{"formula": "gaseous HCOOMe", "case": "name: methyl formate", "xc": "ωB97X-D3(BJ)", "smallest carbon-hydrogen bond distance [Å]": 1.088, "length of the longest C–H bond [Å]": 1.099, "smallest carbon-oxygen bond distance [Å]": 1.199, "length of the longest C–O bond [Å]": 1.436}
{"formula": "InGaZnO4 (R3m) with H on 6.25% of the O sites (3.1×10²¹ cm⁻³)", "case": "crystal with Ga and Zn in separate layers, periodic array of neutral dopants, site beside 1 Ga and 3 Zn, at the undoped r2SCAN lattice, site symmetry 3m", "xc": "r²SCAN", "remark": "not checked against measurements", "⟨dNN⟩ around H [Å]": 2.070, "smallest interatomic separation between H and its nearest neighbors (NN) [Å]": 1.889, "max. H NN distance [Å]": 2.612, "displacement of the H atom from its ideal lattice site [Å]": 0.36, "average first-nearest-neighbor (1NN) distance at the host site prior to substitution [Å]": 1.988}
{"formula": "the gas-phase ion-pair formation e⁻ + Ge(dmamp)2 → Ge(dmamp)⁺ + dmamp⁻ + e⁻", "case": "dmamp: 1-dimethylamino-2-methyl-2-propoxo", "xc": "PBE0-D3(BJ)//ωB97X-D3(BJ)", "remark": "not checked against measurements", "thermodynamic threshold energy at 0 K [eV]": 7.30}
{"formula": "amorphous Si₂₈B₆P₄O₇₅ (BPSG, 3 B : 2 P : 14 Si)", "case": "reaction Si-O + H2 → Si-H + H-O of one molecule with one Si-O bond, lowest of all such bonds tested", "xc": "r²SCAN on r²SCAN+rVV10 geometries", "remark": "the same calculation in r2SCAN+rVV10 missed its lab check on reaction energies; the glass is a bond-switching model; includes a lasting rearrangement of the glass", "ΔE_rxn (vs. free molecule + empty glass, negative = favourable) [eV]": 0.61}
{"formula": "a free-standing (110) film of 10 cation layers cut from rock salt (Fm-3m) MgO", "case": "2×2 cell, with 1 NH3 taken up on each face per 50 Å² cell", "xc": "one-shot HSE06 on r²SCAN+rVV10 orbitals and geometries", "remark": "not checked against measurements; sensitive to the arrangement of H", "ionisation energy minus that of the adsorbate-free film (taken from the bulk valence band edge, mean of both sides) [eV]": -0.05}
{"formula": "third transition state in the aqueous cleavage of the Si-Si bond of Si(NH2)3-SiH3 (a cluster model of silicon-rich nitride) by HF", "case": "3 further explicit waters, etchant at 1 mol/L, associative path; at this point: 2 H transfers", "xc": "B3LYP-D4/C-PCM", "length of the Si–Si bond to the leaving group [Å]": 2.366, "unsigned wavenumber of the imaginary mode [1/cm]": 1052}
{"formula": "monoclinic HfO2(010) between TiN(001) electrodes", "case": "O atom (bonded to 3 Hf at 1.99 to 2.15 Å; 2.6 Å from the defect's centre; 4.1 Å into the monoclinic HfO2(010) from the electrode's outer plane) at interstitial N (2.1 Å into the monoclinic HfO2(010) from the electrode's outer plane) in a stack", "xc": "PBEsol ΔSCF on r²SCAN geometries", "remark": "atoms' shifts narrowly missed their lab check; one small model of the interface; the stack has a lower, rebuilt form; includes a wider rearrangement of the stack; atoms move off their sites; the oxide's binding energies are probably too high", "O 1s core-electron binding energy (CEBE) from the Fermi level, with one-line calibration to experiment [eV]": 530.92}
{"formula": "amorphous In-Ga-Zn oxide (In:Ga:Zn = 2:3:1)", "case": "O atom (neighbours Zn at 1.97 Å (which has 4 O), In at 2.10 Å (5 O), In at 2.29 Å (7 O), In at 2.34 Å (6 O); 2.83 Å from the defect) at interstitial H (charge -1; as H on metal; nearest metals Ga at 1.6 Å, In at 2.2 Å, Ga at 3.0 Å, Zn at 3.0 Å and Ga at 3.3 Å)", "xc": "LAK ΔSCF on r²SCAN geometries", "remark": "not checked against measurements; a learned potential made the glass; usually not the lowest form at this charge; includes a lasting rearrangement of the glass; without the cell's charged background, about 0.2 eV higher per unit of positive charge", "O 1s core-level binding energy shift relative to the O average in the defect-free film [eV]": -1.26}
{"formula": "O₂ adsorbed on freestanding graphene", "case": "intact molecule, surface coverage 0.77 nm^-2", "xc": "r²SCAN+rVV10", "remark": "not checked against measurements", "adsorption energy E_ads (negative = exothermic) [eV]": -0.12}
{"formula": "clean Cu(111)", "case": "ordered monolayer of the sulfonic acid C12H26O3S (R-SO3H → RSO3* + ½ H2, R = dodecyl), 1-molecule cell, 3.64 molecules/nm²", "xc": "optB88-vdW on rev-vdW-DF2 geometries", "remark": "not checked against measurements", "average reaction energy per adsorbate (uncoated surface and gas as reference, negative = favourable) [eV]": -2.36}
{"formula": "O in-diffusion at Al-terminated Al₃Ta(110)", "case": "1.4 O atoms per nm², from the lowest-energy adsorption site to the lowest-energy subsurface site at depth ≤ 2.15 Å", "xc": "BEEF-vdW on rescaled rev-vdW-DF2 geometries", "remark": "not checked against measurements", "energy barrier for the entire pathway, neglecting zero-point vibrational energy [eV]": 2.75}
{"formula": "formation of Me-amd* and O* from CH₃NC(CH₃)(O)NCH₃* on the (101̄1) surface of ruthenium", "case": "Me-amd: N,N'-dimethylacetamidinate", "xc": "optB88-vdW//rev-vdW-DF2", "remark": "not checked against measurements", "reaction energy with each species adsorbed separately [eV]": -1.18}
{"formula": "InP", "sg": "F4̄3m", "case": "[111] tensile test at a constant confining pressure of 4 GPa, other stresses relaxed, stress and strain measured from the hydrostatically compressed state", "xc": "r²SCAN", "remark": "not checked against measurements; in r2SCAN an instability sets in before the peak", "ideal tensile strength σ_ideal at the first Cauchy stress maximum [GPa]": 17.6, "engineering strain at the peak of the tensile stress–strain curve [%]": 20}
{"formula": "w-GaN", "case": "fully relaxed cell", "xc": "r²SCAN+rVV10", "remark": "not checked against measurements", "kt2 (electromechanical coupling) [%]": 1.6}
{"formula": "dissociation of adsorbed AlI₄ into AlI₃* and I* on Al-terminated θ-CuAl₂(001)", "xc": "RPBE//rev-vdW-DF2", "remark": "this method puts whole depositions too far uphill; an adsorbate has partly split", "reaction energy with each species adsorbed separately [eV]": -0.31}
{"formula": "Nb", "sg": "Im3̄m", "case": "isolated [111] nanowire with a diameter of 1.73 nm, made, 37 atoms per unit cell", "xc": "PBEsol on rescaled r²SCAN geometries", "remark": "this method missed its lab check on elements' work functions", "Φ [eV]": 4.28}
{"formula": "Mo(321) surface reaction CpH_ads → Cp_ads + H_ads", "xc": "RPBE//rev-vdW-DF2", "barrier height from the adsorbed reactant to the transition state [eV]": 0.31, "transition-state energy referenced to the vapour-phase reactant [eV]": -1.10}
{"formula": "methylated silica glass (SiCOH) with equal numbers of methyl groups and Si atoms (simulation cell Si₂₂C₂₂O₃₃H₆₆)", "case": "reaction Si-CH3 + H2 → Si-H + CH4 of one molecule with one Si-CH3 bond, at one 1.85 Å bond picked for a low transition state, with the attacked Si bonded to 2 O and 2 C, and the leaving C to 3 H and 1 Si at angles of 111°, 111° and 113° to the bond, before the molecule comes", "xc": "r²SCAN+rVV10", "remark": "the glass is a bond-switching model", "Bader effective charge of the Si being attacked [e]": 3.04, "net Bader charge on the departing C [e]": -0.73}
{"formula": "(111) surface of rhodium carrying 1.0 Cl per nm² on the terrace", "case": "etch step *RhCl + *Cl → RhCl2(g) (the Rh is an adatom, and takes Cl from the terrace), 0.99 nm² supercell", "xc": "RPBE//r²SCAN+rVV10", "remark": "not checked against measurements; a higher saddle may lie on the way; its electronic state is in doubt; r2SCAN+rVV10's magnetism here may be an artefact; the open-shell product is less sure", "largest cumulative energy rise from any state to a later one on the reaction and desorption pathway [eV]": 2.84}
{"formula": "α-cristobalite SiO₂(101) surface with 4.9 single silanol groups per nm²", "case": "band of the O-H stretch of weakly hydrogen-bonded OH bonded to Si (2 modes per cell) at the reacting site before the step Mo(CO)6 → Mo(CO)5* + CO, 1.6 nm² surface cell", "xc": "GGA-PBEsol", "remark": "not checked against measurements", "integrated IR absorption intensity per cell, polarised along the surface normal [km/mol]": 27}
{"formula": "the gas-phase dissociation ZrCpCl → ZrCl + Cp", "xc": "PBE0-D3(BJ)//ωB97X-D3(BJ)", "remark": "not checked against measurements; a ground state's spin is unsure", "bond strength (BDE, 0 K) [eV]": 4.91}
{"formula": "reaction [ZnBr(H₂O)₅]⁺ (octahedral, singlet) → [ZnBr(H₂O)₄]⁺ (trigonal bipyramidal, singlet) in water", "case": "reaction balanced with liquid water", "xc": "ωB97M-V/SMD//B3LYP-D4 with no outer waters", "remark": "not checked against measurements", "standard Gibbs energy difference (products − reactants) at 25 °C [kJ mol⁻¹]": -1.9}
{"formula": "surface reaction CH₃NCH₂_ads → CH₂NCH₂_ads + H_ads on NiSi(111), Ni/Si termination", "xc": "harmonic transition-state theory on rev-vdW-DF2", "remark": "this method missed its lab check on barriers", "log10 of the forward rate coefficient in s⁻¹ at 200 °C": 2.6, "log10 of the forward rate coefficient in s⁻¹ at 300 °C": 4.4, "log10 of the forward rate coefficient in s⁻¹ at 400 °C": 5.6, "log10 of the reverse rate coefficient in s⁻¹ per surface site at 300 °C, for unit coverages of the reacting species": 3.1, "log10 of the probability of reaction per surface impingement from the gas at 300 °C": 0.0}
{"formula": "amorphous form of InGaZnO₄", "case": "Zn atom (neighbours O at 2.00, 2.12, 2.14 and 2.15 Å; H at 1.72 Å; nearest metal In at 3.07 Å; 1.72 Å from the defect) at an O vacancy holding two H (charge +2; as one H on metal and a hydroxyl; the missing O was bonded to 2 Ga and 1 Zn; nearest metals Ga at 2.0 Å, Zn at 2.1 Å, Ga at 2.5 Å, Ga at 3.1 Å and In at 3.4 Å)", "xc": "r²SCAN", "remark": "not checked against measurements; a learned potential made the glass; without the cell's charged background, about 0.2 eV higher per unit of positive charge; with the core hole its sign may differ", "initial-state Zn 1s binding energy relative to the average for zinc in the defect-free film [eV]": 0.30, "initial-state Zn 1s core-level binding energy shift relative to the same atom in the defect-free structure [eV]": 0.72}
{"formula": "Hf₀.₅Zr₀.₅O₂:(Al,Ta) in the polar Pca2₁ phase, on 6.25% and 6.25% of cation sites respectively", "case": "stress-free, Hf₁₄Zr₁₄Al₂Ta₂O₆₄ SQS supercell, one configuration", "xc": "r²SCAN+rVV10", "average Bader charge per Al atom [e]": 2.60, "average Bader charge per Hf atom [e]": 2.73, "average Bader charge per Zr atom [e]": 2.69, "average Bader charge per Ta atom [e]": 3.04, "average Bader charge per O atom [e]": -1.36}
{"formula": "N_O in amorphous Ga-Zn oxide (Ga:Zn = 2:1)", "case": "on a host O site, original nearest neighbours Ga (1.85 Å), Ga (2.03 Å), Zn (2.12 Å) and Zn (2.15 Å)", "xc": "DD-PBE0", "remark": "a learned potential made the glass; not checked against measurements, and a related check on crystals missed; a single hole may be bound too weakly; one site in one model; includes a lasting rearrangement of the glass", "(0/+1) thermodynamic transition level below the conduction band edge [eV]": 1.62, "(0/+1) thermodynamic transition level above the valence band edge [eV]": 2.55}
{"formula": "TiCl₄ on pristine cubic (bixbyite) In₂O₃(111)", "case": "intact molecule, surface coverage 0.56 nm^-2", "xc": "r²SCAN+rVV10", "remark": "partly dissociated, with a bond stretched by over 18%; at best metastable, as a reacted form is lower in r2SCAN+rVV10; a bond of the surface opens", "adsorbate net charge from Bader analysis [e]": -0.28, "adsorption-induced vacuum level shift [eV]": 0.55}
{"formula": "amorphous Al₂O₃ surface with an OH density of 7.2 nm⁻²", "case": "reaction [C4H7O2]* + MoCl5 → Cl* + [C4H7O2]MoCl4* at a full inhibitor layer of butanoic acid (bound by nPrCOOH + OH* → C4H7O2* + H2O; 4.5 per nm²), surface cell area 1.11 nm²", "xc": "r²SCAN+rVV10", "remark": "not checked against measurements; in the adsorbed product the ligand only bridges to the surface; one patch of a glass that a learned potential made; the slab has a lower form", "reaction energy from the separated reactants to the adsorbed products [eV]": -0.80}
{"formula": "decomposition of surface-bound CH₃CH(CH₃)NCHCNC(CH₃)CH₃ to surface-bound CH₃CH(CH₃)NCHCNC(CH₂)CH₃ and hydrogen adatom on Ni(111)", "xc": "harmonic transition-state theory on r²SCAN+rVV10//rev-vdW-DF2", "remark": "the same calculation in rev-vdW-DF2 missed its lab check on barriers", "log10 of the forward rate coefficient in s⁻¹ at 200 °C": 5.0, "log10 of the forward rate coefficient in s⁻¹ at 300 °C": 6.2, "log10 of the forward rate coefficient in s⁻¹ at 400 °C": 7.0}
{"formula": "reactant complex of the gas-phase reaction HfCpCl3 + cyclo[NHSiH2NHSiH2] → Hf(cyclo[NSiH2NHSiH2])CpCl2 + HCl", "case": "singlet; second reactant: a molecular model of a silazane ring of two Si; surface modeled: silicon nitride", "xc": "ωB97X-D3(BJ)", "distance between the H and Cl atoms that become bonded in the reaction [Å]": 2.83, "hydrogen-chlorine bond order from Mayer analysis for the bond that the reaction forms": 0.00}
{"formula": "hydroxylated monoclinic ZrO2(-111), with 4.5 bridging OH per nm², carrying the product of Mo(CO)6 → Mo(CO)5* + CO", "case": "reaction Mo(CO)5* + H2 → Mo(CO)4(H2)* + CO, surface cell area 1.33 nm²", "xc": "optB88-vdW//r²SCAN+rVV10", "remark": "not checked against measurements", "reaction energy from the separated reactants to the adsorbed products [eV]": 0.91, "E(separated products) − E(separated reactants) [eV]": 1.14, "energy required to desorb the gaseous product [eV]": 0.23}
{"formula": "surface-bound HCl on IrSi (011) in the b < a < c axis setting, Si-terminated", "xc": "detailed balance with unit sticking on r²SCAN+rVV10//rev-vdW-DF2", "remark": "the same calculation in rev-vdW-DF2 missed its lab check on binding energies", "log10 of the thermal desorption rate constant k_des in s⁻¹ at 200 °C": 10.3, "log10 of the thermal desorption rate constant k_des in s⁻¹ at 300 °C": 10.9, "log10 of the thermal desorption rate constant k_des in s⁻¹ at 400 °C": 11.4}